r²SCAN run on Pd5V2 [#15] (remark: doubtful: it includes the strain energy of another functional's geometry) finished: ΔH_f = -0.22 eV atom⁻¹
r²SCAN run on HfZr3Ti4Al6 [Imm2] finished: average bond length from Zr to its 15 closest atoms = 3.126 Å
TM run on ilmenite NiTiO3 [R-3] (remark: not the ground state) finished: largest local spin magnetic moment μ_spin = 1.595 Bohr magnetons [experimental value: ordered moment 2.25 μB (ilmenite, for Ni)]
vdW-DF-C09 run on Pt5Ru [#123], (110) surface, 7.7 Å thick film (remark: doubtful: it includes the strain energy of another functional's geometry) finished: surface formation energy = 2.78 J/m^2
optB88-vdW run on Sn4Si4CGe7 [#1], Ga_{Si} defect (site 4 of 4), 1/8 substitution finished: substitution energy E_sub = -0.15 eV
r²SCAN run on hcp Rh, v_{Rh}^{0} defect, 36-atom host supercell finished: electronic DOS in a window of about ±0.4 eV centered on the Fermi energy = 1.590 states/eV per atom
HISS run on ordered WS1.4Se0.6, 2D slab (remark: doubtful) finished: ionization energy = 5.93 eV
PBEsol run on Au2Pd3Sn2 [C2/m] finished: volume per atom = 17.1 Å³ per atom
r²SCAN run on AuF2 [#64], Cu_{Au} defect, 1/8 substitution (remark: doubtful: it includes the strain energy of another functional's geometry) finished: substitution energy E_sub = -2.82 eV
r2SCAN+rVV10 run on ordered GeS0.5Te0.5 [#26] finished: unit cell dimension a = 3.882 Å, unit-cell parameter b = 4.602 Å, c lattice constant = 11.13 Å, theoretical density = 5.091 g cm⁻³, ⟨d_NN⟩ = 2.496 Å, average layer spacing d_avg = 5.566 Å
r2SCAN+D3(BJ)-ATM run on In2CaGe2 [#164], (11-20) surface, 4.4 Å thick film (remark: doubtful: it includes the strain energy of another functional's geometry) finished: surface formation energy = 0.81 J/m^2
rMS-RPBEl run on TiMo5Nb6 [#71] (remark: doubtful: it includes the strain energy of another functional's geometry) finished: ΔH_f = -0.10 eV atom⁻¹
HSE06 run on Al2Ga4InP7 [#160], In_{P}^{0} defect (site 3 of 7), 42 atoms per supercell, pure elements as reference (remark: doubtful: it includes the strain energy of another functional's geometry) finished: formation energy E_f = 4.53 eV
r2SCAN+SOC run on Ga4CoRu3La2 [#21] (remark: doubtful: the average over energy may be far from the value at the Fermi level itself, and can even change the other way) finished: electronic DOS in a window of about ±0.4 eV centered on the Fermi energy = 0.668 states/eV per atom
PBEsol run on Cu2Ti3O [#213], (001) surface, 8.3 Å thick film finished: workfunction = 3.89 eV
r²SCAN run on Ca2PtPd3Si4 [C222], Bi substituting for Si (site 3 of 3), 1 in 12 finished: substitution energy E_sub = 1.03 eV